First-principles data

According to r2SCAN meta-GGA, sodium interstitial at the 90-degree Si-core basal-plane Shockley partial in SiC (No. 186) (4H polytype, Burgers vector 1/3⟨1-100⟩, line along ⟨11-20⟩, glide plane (0001), core structure: glide set, with the single-period reconstruction, one defect per 12.3 Å of line) has a d$_{NN}$(Na) at the dislocation core, q = +1 of 2.17 Å, a Loewdin partial charge of the sodium atom at the dislocation core, for overall defect charge +1 of 0.80 e, a distance r from the core center, most stable site, charge state +1 of 2.5 Å and an excess Voronoi volume of its most stable site in the clean dislocation core, for charge state +1 of 2.8 %.